Crystal & Symmetry & Theory & Surface energy [J/m2] \\
\hline
PdSnSe₃(20-1) surface & C2/m, monoclinic & r²SCAN+rVV10 & 0.17 \\